Compound; Space group; Case; Functional; Remark; Result
intermetallic Pt₅Ni; P4/mmm; no spin; PBEsol; -; cell volume per atom 14 A^3/atom
chromium selenide bromide; C2/m; on the lattice of CrTeBr; LDA; -; net magnetic moment μ 1.0 μB/atom
BiO₇SbSi₂; C2; -; B3PW91; -; calculated Eg 3.7 eV
InGeP; R3m; on the lattice of NaGeP; HSE06; -; "average DOS within approximately ±0.2 eV of the Fermi level 0.279 states/eV per atom; average vF 9.375 10⁵ m/s"
SrZnTi₂N₄ (strontium zinc titanium nitride); P4mm; -; PBEsol; without LO-TO splitting; highest optical phonon frequency at Γ 843 1/cm
intermetallic AuIn₂; Fm3̄m; +1.5% uniaxial strain along [111]; PBEsol; -; "average DOS within approximately ±0.2 eV of the Fermi level 0.345 states/eV per atom; average vF 11.50 10⁵ m/s; energy relative to the unstrained structure 0.398 meV per atom; tension-positive uniaxial stress 0.679 GPa"
As₂CdCoMgO₈; P1; +0.8% biaxial strain in the (001) plane; HSE06; -; calculated Eg 3.3 eV
intermetallic NbNi₂Al; P4/mmm; -; r2SCAN; -; cell volume per atom 13 A^3/atom
intermetallic Sr₂PtAg; R3m; -; HSE06; -; cell volume per atom 36 A^3/atom
intermetallic BaPtCdGa₂; I4̄m2; -1.5% uniaxial strain along [110]; MACE-MPA-0 (machine-learned potential); -; cell volume per atom 23 A^3/atom
Fe₃N₂ (iron nitride); I4/mmm; spins alternating (100) planes; r2SCAN; -; calculated Eg 0.0 eV
BaIrO₂ (barium iridium oxide); Cmcm; +2% biaxial strain in the (010) plane, other dimensions held; PBEsol; -; "average DOS within approximately ±0.2 eV of the Fermi level 0.407 states/eV per atom; average in-plane stress (σxx + σyy)/2 (tensile > 0) 3.691 GPa"
intermetallic Au₈Ag₃; C2/m; -; PET-MAD-S 1.6 (machine-learned potential); -; "G_VRH 24.67 GPa; Hill-averaged Young's modulus 69.04 GPa; isotropic Poisson ratio (VRH) 0.399; longitudinal acoustic velocity (polycrystalline average) 3.014 km s⁻¹; shear sound speed (polycrystalline) 1.235 km s⁻¹; θD from the mean sound velocity 159.6 K"
V₂InO₆ (vanadium indium oxide); C2/m; -; TM; -; net magnetic moment μ 0.1 μB/atom
intermetallic NaLi₂LaBi₂; P3̄m1; -; optB86b-vdW; -; cell volume per atom 26 A^3/atom
Mn₄PbSe₂Te₃; I4̄m2; -; r2SCAN; -; "lattice constant a 4.445 angstrom; unit cell dimension c 32.34 angstrom; crystallographic density Dx 5.030 g cm⁻³; mean NN distance 2.690 angstrom"